Simulation summary

compound	symmetry	system	method	remark	result
a-In–Ga–Zn–O with cation ratio In:Ga:Zn = 5:1:6	-	random atom, defect-free	LAK ΔSCF on r2SCAN geometries	not checked against measurements; a learned potential made the glass	core-level O 1s binding-energy shift (relative to its element's mean in the defect-free film, mean over the 10 sites where it's bonded to 3 In and 1 Zn) -0.13 eV; core-level O 1s binding-energy shift (relative to its element's mean in the defect-free film, mean over the 3 sites where it's bonded to 4 In) 0.07 eV; core-level O 1s binding-energy shift (relative to its element's mean in the defect-free film, mean over the 5 sites where it's bonded to 1 In, 1 Ga and 2 Zn) 0.26 eV; core-level O 1s binding-energy shift (relative to its element's mean in the defect-free film, mean over the 3 sites where it's bonded to 1 In and 2 Zn) -0.43 eV; core-level O 1s binding-energy shift (relative to its element's mean in the defect-free film, mean over the 7 sites where it's bonded to 1 In and 3 Zn) 0.09 eV; core-level O 1s binding-energy shift (relative to its element's mean in the defect-free film, mean over the 3 sites where it's bonded to 4 Zn) -0.17 eV
amorphous oxide of In and Ga in the atomic ratio 1:1	-	O atom (neighbours Ga at 2.01 Å (which has 5 O), In at 2.12 Å (5 O), In at 2.16 Å (5 O), In at 2.32 Å (5 O); 2.4 Å from the defect) at an O vacancy (charge +2; the missing O was bonded to 1 In and 2 Ga; nearest metals Ga at 1.9 Å, Ga at 2.1 Å, In at 2.4 Å, In at 3.4 Å and In at 3.6 Å)	r2SCAN ΔSCF	not checked against measurements; a learned potential made the glass; without the cell's charged background, about 0.2 eV higher per unit of positive charge	core-level O 1s binding-energy shift (relative to its element's mean in the defect-free film) 0.75 eV
Si4O5N2 on Si(001)	-	O atom (bonded to 2 Si at 1.65 to 1.67 Å with an angle of 170°; 1.4 Å from the defect's centre; 2.5 Å into the amorphous Si4O5N2 from the interface) at an O vacancy with added F (charge 0; spin moment 1 μB; 2.1 Å into the amorphous Si4O5N2 from the interface) in a stack	HSE06 ΔSCF	atoms' shifts narrowly missed their lab check; one small model of the interface; the mean of any spin-split line	core-level O 1s binding-energy shift (relative to the mean line inside the amorphous Si4O5N2 without the defect) 0.36 eV
a-In–Ga–Zn–O with cation ratio In:Ga:Zn = 1:1:2	-	O atom (neighbours Ga at 1.96 Å (which has 5 O), Zn at 2.08 Å (5 O), In at 2.15 Å (6 O), In at 2.18 Å (5 O)), defect-free, quenched sample 7	r2SCAN ΔSCF	not checked against measurements; a learned potential made the glass	core-level O 1s binding-energy shift (relative to its element's mean in the defect-free film) -0.36 eV
monoclinic HfO2(-111) hydroxylated to 2.3 bridged and 2.3 terminal OH groups/nm²	-	O atom (in C8H19HfO3; bonded to H and Hf, and to Hf of the surface) of the adsorbed product of the step O-Hf(OtBu)3* + H2O → O-Hf(OH)(OtBu)2* + tBuOH (earlier: Hf(OtBu)4 binds at O-H and loses OtBu as tBuOH), coverage 0.76 per nm²	PBEsol ΔSCF on r2SCAN+rVV10 geometries	not checked against measurements; the product may have lower forms	core-level O 1s binding-energy shift (relative to O bonded to 2 H in gaseous H2O) -2.56 eV
InGaZnO4 in a low-density amorphous state at 5.24 g/cm³	-	O atom (neighbours Zn at 1.92 Å (which has 4 O), In at 2.07 Å (4 O), In at 2.12 Å (4 O); 1.87 Å from the defect) at an O vacancy (charge +2; the missing O was bonded to 1 In, 1 Ga and 1 Zn; nearest metals Zn at 1.8 Å, In at 2.3 Å, Ga at 2.5 Å, Ga at 3.5 Å and In at 4.0 Å)	r2SCAN ΔSCF	not checked against measurements; a learned potential made the glass; includes a lasting rearrangement of the glass; without the cell's charged background, about 0.2 eV higher per unit of positive charge	core-level O 1s binding-energy shift (relative to its element's mean in the defect-free film) 0.27 eV
α-cristobalite SiO2 (101) with a trimethylsiloxy grafting density of 2.4 nm⁻² and a surface OH density of 2.4 nm⁻²	-	O atom (in a molecule with no bond to the surface; bonded to C and Hf) of intact adsorbed Hf(MeCp)2Me(OMe), coverage 0.61 per nm²	PBEsol ΔSCF on r2SCAN+rVV10 geometries	not checked against measurements; one of several forms of this termination	core-level O 1s binding-energy shift (relative to O bonded to C and Hf in gaseous Hf(MeCp)2Me(OMe)) -1.01 eV
all-amorphous Al2O3-on-InGaZn4O7 stack	-	O atom (bonded to 3 Al at 1.85 to 1.94 Å; 5.0 Å from the defect's centre; 0.6 Å into the amorphous Al2O3 from the interface) at an O vacancy (charge +2; 1.0 Å into the amorphous InGaZn4O7 from the interface) in a stack	PBEsol ΔSCF on HSE06 geometries	atoms' shifts narrowly missed their lab check; one small model of the interface; includes a wider rearrangement of the stack	core-level O 1s binding-energy shift (relative to the same atom without the defect) 0.98 eV; initial-state part of the O 1s shift (relative to the same atom without the defect) 1.11 eV; final-state (screening) part of the O 1s shift (relative to the same atom without the defect) -0.13 eV
SiO2 on Si(001)	-	O atom (bonded to 2 Si at 1.64 to 1.66 Å with an angle of 144°; 3.7 Å from the defect's centre; 0.4 Å into the Si from the interface) at a Si dangling bond (backed by three Si, a model of the Pb1 centre) with added S (charge +1; at the interface) in a stack	r2SCAN ΔSCF on HSE06 geometries	atoms' shifts narrowly missed their lab check; one small model of the interface; includes this model's interface dipole	core-level O 1s binding-energy shift (relative to the mean line inside the amorphous SiO2 without the defect) -0.97 eV
amorphous Hf0.5Zr0.5O2 on amorphous SiO2	-	O atom (bonded to 1 H at 0.97 Å and 3 Hf at 2.15 to 2.35 Å; bonded to the added H; 4.4 Å into the amorphous Hf0.5Zr0.5O2 from the interface) at interstitial H (charge +1; 4.6 Å into the amorphous Hf0.5Zr0.5O2 from the interface) in a stack	PBEsol ΔSCF on HSE06 geometries	atoms' shifts narrowly missed their lab check; one small model of the interface	core-level O 1s binding-energy shift (relative to the same atom without the defect) 2.34 eV; initial-state part of the O 1s shift (relative to the same atom without the defect) 1.63 eV; final-state (screening) part of the O 1s shift (relative to the same atom without the defect) 0.71 eV
rock-salt MgO	-	sodium–titanium defect pair (Na_Mg–Ti_Mg), charge +1, atom: O with 1 Ti at 1.93 Å, 4 Mg at 2.06 to 2.31 Å and 1 Na at 2.24 Å, 1.9 Å from the defect	HSE06 ΔSCF on r2SCAN geometries	such values missed their lab check	core-level O 1s binding-energy shift (relative to the perfect crystal) 0.85 eV
a-In–Ga–Zn–O with cation ratio In:Ga:Zn = 1:3:6	-	O atom (neighbours Ga at 1.94 Å (which has 4 O), Zn at 2.00 Å (5 O), Zn at 2.03 Å (4 O), In at 2.17 Å (5 O); 2.52 Å from the defect) at an O vacancy (charge +2; the missing O was bonded to 1 In, 1 Ga and 2 Zn; nearest metals Ga at 2.2 Å, Zn at 2.2 Å, Zn at 2.3 Å, In at 2.5 Å and Zn at 2.9 Å)	LAK ΔSCF on r2SCAN geometries	not checked against measurements; a learned potential made the glass; without the cell's charged background, about 0.2 eV higher per unit of positive charge	core-level O 1s binding-energy shift (relative to its element's mean in the defect-free film) 0.88 eV
a-In–Ga–Zn–O with cation ratio In:Ga:Zn = 1:2:1	-	O atom (neighbours Ga at 1.94 Å (which has 4 O), Ga at 2.12 Å (5 O), In at 2.15 Å (6 O), In at 2.30 Å (4 O); 2.18 Å from the defect) at an O vacancy with one H 3.5 Å away (charge -1; as H on metal; the missing O was bonded to 1 In and 2 Ga; the metals nearest to the vacant site are In at 1.5 Å, Ga at 1.7 Å, In at 2.6 Å, Ga at 2.9 Å and Ga at 3.2 Å)	LAK ΔSCF on r2SCAN geometries	not checked against measurements; a learned potential made the glass; metals trap two of the electrons, and in HSE06 such forms are almost never as stable as charge +1; without the cell's charged background, about 0.2 eV higher per unit of positive charge	core-level O 1s binding-energy shift (relative to its element's mean in the defect-free film) -1.30 eV
amorphous oxide of In and Zn in the atomic ratio 5:1	-	O atom (neighbours In at 2.06 Å (which has 4 O), In at 2.13 Å (6 O), In at 2.13 Å (6 O), In at 2.46 Å (6 O)), defect-free, quenched sample 5	r2SCAN ΔSCF	not checked against measurements; a learned potential made the glass	core-level O 1s binding-energy shift (relative to its element's mean in the defect-free film) 0.05 eV
amorphous In-Ga-Zn oxide (In:Ga:Zn = 2:1:3)	-	O atom (of those within 4 Å) whose 1s level changes most at an O vacancy (charge 0)	r2SCAN ΔSCF	not checked against measurements; a learned potential made the glass; some sites may ionize in a larger cell; some sites include a lasting rearrangement of the glass	core-level O 1s binding-energy shift (relative to its element's mean in the defect-free film, mean over the 5 sites where it's bonded to 1 In, 1 Ga and 2 Zn) 0.32 eV
HfO2/SiO2 on Si0.75Ge0.25(001) strained to Si	-	O atom (bonded to 2 Si at 1.62 to 1.64 Å with an angle of 131°; 4.7 Å from the defect's centre; 0.9 Å into the amorphous SiO2 from the Si0.75Ge0.25/SiO2 interface at the channel's upper face) at a Si vacancy with added 4 H (charge 0; 3.0 Å into the Si0.75Ge0.25 from the Si0.75Ge0.25/SiO2 interface at the channel's upper face) in a stack	r2SCAN ΔSCF on HSE06 geometries	atoms' shifts narrowly missed their lab check; one small model of the interface; the alloy is an ordered stand-in	core-level O 1s binding-energy shift (relative to the mean line inside the amorphous SiO2 on the channel's upper face without the defect) -0.60 eV
monoclinic Ga2O3	-	bromine-for-oxygen substitution (Br_O), charge +1, on the O site with 3 Ga at 1.84 to 1.94 Å, atom: O with 4 Ga at 1.89 to 2.08 Å, 3.0 Å from the defect	r2SCAN ΔSCF	such values missed their lab check	core-level O 1s binding-energy shift (relative to the same site in the perfect crystal) 0.50 eV; core-level O 1s binding-energy shift (relative to the mean over O's sites in the perfect crystal) 0.60 eV; initial-state part of the O 1s shift (relative to the same site in the perfect crystal) 0.61 eV; final-state (screening) part of the O 1s shift (relative to the same site in the perfect crystal) -0.11 eV
pristine GaN (10-10) facet	-	O atom (in O4Ru; bonded to Ru, and to Ga of the surface) of reacted RuO4 (split into O3Ru (on Ga and N) and O (on Ga)), coverage 1.01 per nm²	PBEsol ΔSCF on r2SCAN+rVV10 geometries	not checked against measurements; other products may be lower; less sure, as electrons probably drifted into a level that the hole pulls down	core-level O 1s binding-energy shift (relative to O bonded to Ru in gaseous RuO4) -3.96 eV
Al0.25Ga0.75N(0001) with an overlayer of Al2O3	-	O atom (bonded to 3 Al at 1.78 to 1.90 Å; 2.3 Å from the defect's centre; 3.3 Å into the amorphous Al2O3 from the interface at the N face (000-1) of Al0.25Ga0.75N) at an O vacancy (charge 0; 1.7 Å into the amorphous Al2O3 from the interface at the N face (000-1) of Al0.25Ga0.75N) in a stack	HSE06 ΔSCF	atoms' shifts narrowly missed their lab check; one small model of the interface; the glass has partly ordered; atoms move off their sites; a bond of the stack has broken	core-level O 1s binding-energy shift (relative to the same atom without the defect) 0.55 eV
amorphous oxide of In and Zn in the atomic ratio 1:2	-	O atom (of a hydroxyl; neighbours In at 2.18 Å (which has 6 O), In at 2.19 Å (6 O); H at 0.967 Å; 0.97 Å from the defect) at an O vacancy holding two H (charge +2; as one H on metal and a hydroxyl; the missing O was bonded to 2 In and 2 Zn; nearest metals Zn at 1.9 Å, In at 2.4 Å, Zn at 2.7 Å, In at 2.7 Å and Zn at 3.1 Å)	LAK ΔSCF on r2SCAN geometries	a learned potential made the glass; without the cell's charged background, about 0.2 eV higher per unit of positive charge	core-level O 1s binding-energy shift (relative to its element's mean in the defect-free film) 1.71 eV
amorphous In-Ga-Zn oxide (In:Ga:Zn = 1:1:4)	-	O atom (of a hydroxyl; neighbours Zn at 2.05 Å (which has 4 O), Zn at 2.08 Å (4 O), In at 2.48 Å (5 O); H at 0.968 Å; 0.97 Å from the defect) at an O vacancy holding two H (charge +2; as one H on metal and a hydroxyl; the missing O was bonded to 1 In, 1 Ga and 2 Zn; nearest metals Ga at 1.9 Å, Zn at 2.0 Å, In at 2.6 Å, Ga at 3.3 Å and Zn at 3.5 Å)	r2SCAN ΔSCF	a learned potential made the glass; the structure isn't a minimum in HSE06; without the cell's charged background, about 0.2 eV higher per unit of positive charge	core-level O 1s binding-energy shift (relative to its element's mean in the defect-free film) 1.93 eV
HfZrO4	Pc, monoclinic	titanium–hydrogen defect pair (Ti_Hf–H_i), polar orthorhombic phase, Hf and Zr in alternate (001) planes, charge +1, atom: O with 1 H at 0.97 Å, 1 Ti at 2.12 Å, 1 Hf at 2.29 Å and 1 Zr at 2.39 Å, 1.0 Å from the defect	HSE06 ΔSCF on r2SCAN geometries	such values missed their lab check	core-level O 1s binding-energy shift (relative to the same site in the perfect crystal) 2.29 eV; core-level O 1s binding-energy shift (relative to the mean over O's sites in the perfect crystal) 2.05 eV
TiN(001)/a-SiO2/TiN(001) stack with 1.7 extra O atoms per nm²	-	O atom (bonded to 2 Si at 1.64 to 1.76 Å and 1 Ti at 2.17 Å; 3.0 Å from the defect's centre; 2.1 Å into the amorphous SiO2 from the electrode's outer plane) at H on O's site (2.0 Å into the amorphous SiO2 from the electrode's outer plane) in a stack	PBEsol ΔSCF on r2SCAN geometries	atoms' shifts narrowly missed their lab check; one small model of the interface; the shift's zero is unsure by a few tenths of an eV	core-level O 1s binding-energy shift (relative to the mean line 3 to 5.5 Å from the metal in the amorphous SiO2 without the defect) 0.02 eV; initial-state part of the O 1s shift (relative to the mean line 3 to 5.5 Å from the metal in the amorphous SiO2 without the defect) 0.85 eV; final-state (screening) part of the O 1s shift (relative to the mean line 3 to 5.5 Å from the metal in the amorphous SiO2 without the defect) -0.83 eV
all-amorphous Al2O3-on-InGaZnO4 stack	-	O atom (bonded to 1 H at 1.02 Å and 1 N at 1.36 Å with an angle of 106°; bonded to the added H and N; 3.6 Å into the amorphous InGaZnO4 from the interface) at N on O's site with added H (charge +5; spin moment 1 μB; 3.7 Å into the amorphous InGaZnO4 from the interface) in a stack	HSE06 ΔSCF	atoms' shifts narrowly missed their lab check; one small model of the interface; the mean of any spin-split line; includes a wider rearrangement of the stack; an unsure alignment; atoms move off their sites	core-level O 1s binding-energy shift (relative to the same atom without the defect) 3.62 eV